First-principles data

DFT (r2SCAN) gives Sr₃Cu₃Zn₂ [Cmcm] a mean atoms-in-molecules (AIM) charge on Sr of 1.30 e, a mean atoms-in-molecules (AIM) charge on Cu of -0.89 e and a mean atoms-in-molecules (AIM) charge on Zn of -0.62 e. r2SCAN+U+rVV10 predicts that C₂H₁₂Fe₂N₂O₁₀P₂ [P2₁/c] has a mean atoms-in-molecules (AIM) charge on N of -1.18 e, a mean atoms-in-molecules (AIM) charge on H of 0.39 e, a mean atoms-in-molecules (AIM) charge on Fe of 2.01 e, a mean atoms-in-molecules (AIM) charge on C of 0.31 e, a mean atoms-in-molecules (AIM) charge on P of 3.87 e and a mean atoms-in-molecules (AIM) charge on O of -1.46 e. DFT (r2SCAN) predicts that Ba2AgAl4Ge3 [P-4m2] has a mean atoms-in-molecules (AIM) charge on Ba of 1.20 e, a mean atoms-in-molecules (AIM) charge on Ag of -1.29 e, a mean atoms-in-molecules (AIM) charge on Al of 1.11 e and a mean atoms-in-molecules (AIM) charge on Ge of -1.85 e. r2SCAN+rVV10 predicts that Sr₂UP₃ [C2/m] has a mean atoms-in-molecules (AIM) charge on Sr of 1.43 e, a mean atoms-in-molecules (AIM) charge on U of 1.86 e and a mean atoms-in-molecules (AIM) charge on P of -1.57 e. DFT (r2SCAN) gives erbium aluminum garnet (Er₃Al₅O₁₂) a mean atoms-in-molecules (AIM) charge on Er of 2.22 e, a mean atoms-in-molecules (AIM) charge on Al of 2.57 e and a mean atoms-in-molecules (AIM) charge on O of -1.63 e. DFT (r2SCAN) predicts that DyCuGe [P6₃mc] has a mean atoms-in-molecules (AIM) charge on Dy of 1.60 e, a mean atoms-in-molecules (AIM) charge on Cu of -0.47 e and a mean atoms-in-molecules (AIM) charge on Ge of -1.14 e. r2SCAN+rVV10 predicts that Ba2CaLaSe4 [P2/m] has a mean atoms-in-molecules (AIM) charge on Ba of 1.33 e, a mean atoms-in-molecules (AIM) charge on Ca of 1.49 e, a mean atoms-in-molecules (AIM) charge on La of 1.73 e and a mean atoms-in-molecules (AIM) charge on Se of -1.47 e. DFT (r2SCAN) predicts that Na₂MnRh₂Se₆ [C2/m] has a mean atoms-in-molecules (AIM) charge on Na of 0.86 e, a mean atoms-in-molecules (AIM) charge on Mn of 1.18 e, a mean atoms-in-molecules (AIM) charge on Rh of 0.39 e and a mean atoms-in-molecules (AIM) charge on Se of -0.61 e. DFT (r2SCAN) gives Y₄Co₃Ge₈ [Pmm2] a mean atoms-in-molecules (AIM) charge on Y of 1.69 e, a mean atoms-in-molecules (AIM) charge on Co of -0.57 e and a mean atoms-in-molecules (AIM) charge on Ge of -0.63 e. DFT (r2SCAN) gives CaMgPd [P6̄2m] a mean atoms-in-molecules (AIM) charge on Ca of 1.33 e, a mean atoms-in-molecules (AIM) charge on Mg of 1.27 e and a mean atoms-in-molecules (AIM) charge on Pd of -2.60 e. DFT (r2SCAN) gives Mn₂CoIr₉ [P4/mmm] a mean atoms-in-molecules (AIM) charge on Mn of 1.03 e, a mean atoms-in-molecules (AIM) charge on Co of 0.61 e and a mean atoms-in-molecules (AIM) charge on Ir of -0.30 e. DFT (r2SCAN) predicts that Y₆Ag₅In [Cmmm] has a mean atoms-in-molecules (AIM) charge on Y of 1.58 e, a mean atoms-in-molecules (AIM) charge on Ag of -1.58 e and a mean atoms-in-molecules (AIM) charge on In of -1.58 e. DFT (r2SCAN) predicts that Er₂Zn(SO₄)₂(TeO₃)₂ [P1̄] has a mean atoms-in-molecules (AIM) charge on Er of 2.32 e, a mean atoms-in-molecules (AIM) charge on Zn of 1.41 e, a mean atoms-in-molecules (AIM) charge on Te of 2.41 e, a mean atoms-in-molecules (AIM) charge on S of 4.10 e and a mean atoms-in-molecules (AIM) charge on O of -1.36 e. r2SCAN+rVV10 gives FrIn3I8 [P-3m1] a mean atoms-in-molecules (AIM) charge on Fr of 0.86 e, a mean atoms-in-molecules (AIM) charge on In of 1.01 e and a mean atoms-in-molecules (AIM) charge on I of -0.49 e. r2SCAN+rVV10 predicts that C₁₁H₁₅NO₄ [P2₁] has a mean atoms-in-molecules (AIM) charge on C of 0.32 e, a mean atoms-in-molecules (AIM) charge on H of 0.16 e, a mean atoms-in-molecules (AIM) charge on O of -1.22 e and a mean atoms-in-molecules (AIM) charge on N of -1.14 e. DFT (r2SCAN) predicts that TaPdP₂ [Pnma] has a mean atoms-in-molecules (AIM) charge on Ta of 1.58 e, a mean atoms-in-molecules (AIM) charge on Pd of -0.13 e and a mean atoms-in-molecules (AIM) charge on P of -0.72 e. r2SCAN+rVV10 predicts that C₁₀H₉N₃O₂ [P1̄] has a mean atoms-in-molecules (AIM) charge on C of 0.14 e, a mean atoms-in-molecules (AIM) charge on H of 0.09 e, a mean atoms-in-molecules (AIM) charge on O of -0.50 e and a mean atoms-in-molecules (AIM) charge on N of -0.41 e. r2SCAN+rVV10 gives KCdBr₂F [P2₁/m] a mean atoms-in-molecules (AIM) charge on K of 0.88 e, a mean atoms-in-molecules (AIM) charge on Cd of 1.17 e, a mean atoms-in-molecules (AIM) charge on Br of -0.61 e and a mean atoms-in-molecules (AIM) charge on F of -0.82 e. DFT (r2SCAN) predicts that Ta₆NbMo₂ [C2/m] has a mean atoms-in-molecules (AIM) charge on Ta of 0.15 e, a mean atoms-in-molecules (AIM) charge on Nb of 0.41 e and a mean atoms-in-molecules (AIM) charge on Mo of -0.64 e. DFT (r2SCAN) predicts that BaCaMgGa [F4̄3m] has a mean atoms-in-molecules (AIM) charge on Ba of 0.93 e, a mean atoms-in-molecules (AIM) charge on Ca of 1.28 e, a mean atoms-in-molecules (AIM) charge on Mg of -0.52 e and a mean atoms-in-molecules (AIM) charge on Ga of -1.68 e. r2SCAN+rVV10 predicts that C₂₀H₁₆F₈I₄O₄ [P1̄] has a mean atoms-in-molecules (AIM) charge on C of 0.42 e, a mean atoms-in-molecules (AIM) charge on H of 0.04 e, a mean atoms-in-molecules (AIM) charge on O of -1.13 e, a mean atoms-in-molecules (AIM) charge on I of 0.26 e and a mean atoms-in-molecules (AIM) charge on F of -0.68 e. DFT (r2SCAN) predicts that YPdSi3 [I4mm] has a mean atoms-in-molecules (AIM) charge on Y of 1.76 e, a mean atoms-in-molecules (AIM) charge on Pd of -1.41 e and a mean atoms-in-molecules (AIM) charge on Si of -0.12 e. DFT (r2SCAN) predicts that Y4RhCu3 [Pmm2] has a mean atoms-in-molecules (AIM) charge on Y of 1.53 e, a mean atoms-in-molecules (AIM) charge on Rh of -1.92 e and a mean atoms-in-molecules (AIM) charge on Cu of -1.41 e. DFT (r2SCAN) predicts that Ca₈IrPd₂ [C2/m] has a mean atoms-in-molecules (AIM) charge on Ca of 1.15 e, a mean atoms-in-molecules (AIM) charge on Ir of -3.58 e and a mean atoms-in-molecules (AIM) charge on Pd of -2.82 e. DFT (r2SCAN) gives Sc2Rh5BeB2 [P4/mbm] a mean atoms-in-molecules (AIM) charge on Sc of 1.62 e, a mean atoms-in-molecules (AIM) charge on Rh of -0.87 e, a mean atoms-in-molecules (AIM) charge on Be of 1.34 e and a mean atoms-in-molecules (AIM) charge on B of -0.12 e. DFT (r2SCAN) gives Ni3TiS4 [P-43m] a mean atoms-in-molecules (AIM) charge on Ni of 0.53 e, a mean atoms-in-molecules (AIM) charge on Ti of 1.59 e and a mean atoms-in-molecules (AIM) charge on S of -0.79 e. DFT (r2SCAN) gives Y₃NiPd₂In₃ [P6̄2m] a mean atoms-in-molecules (AIM) charge on Y of 1.67 e, a mean atoms-in-molecules (AIM) charge on Ni of -0.86 e, a mean atoms-in-molecules (AIM) charge on Pd of -1.56 e and a mean atoms-in-molecules (AIM) charge on In of -0.34 e. DFT (r2SCAN) predicts that Cr₂Co₃Zn [P4/mmm] has a mean atoms-in-molecules (AIM) charge on Cr of 0.65 e, a mean atoms-in-molecules (AIM) charge on Co of -0.46 e and a mean atoms-in-molecules (AIM) charge on Zn of 0.09 e. DFT (r2SCAN) gives CoZn₁₅ [P6̄m2] a mean atoms-in-molecules (AIM) charge on Co of -0.18 e and a mean atoms-in-molecules (AIM) charge on Zn of 0.01 e. DFT (r2SCAN) gives UCoAs₂ [P4/nmm] a mean atoms-in-molecules (AIM) charge on U of 1.59 e, a mean atoms-in-molecules (AIM) charge on Co of -0.03 e and a mean atoms-in-molecules (AIM) charge on As of -0.78 e. DFT (r2SCAN) predicts that La₄MgGa [Pm] has a mean atoms-in-molecules (AIM) charge on La of 0.45 e, a mean atoms-in-molecules (AIM) charge on Mg of -0.41 e and a mean atoms-in-molecules (AIM) charge on Ga of -1.40 e. DFT (r2SCAN) predicts that NbNiIn [F-43m] has a mean atoms-in-molecules (AIM) charge on Nb of 1.14 e, a mean atoms-in-molecules (AIM) charge on Ni of -1.09 e and a mean atoms-in-molecules (AIM) charge on In of -0.05 e.